Q: What does r²SCAN+rVV10 give for C10H9CdNO8 (#2)?
A: The mean Bader basin volume (N) is 11.1 Å³, the mean Bader basin volume (H) is 4.6 Å³, the mean Bader basin volume (Cd) is 15.5 Å³, the mean Bader basin volume (C) is 7.9 Å³ and the mean Bader basin volume (O) is 16.4 Å³.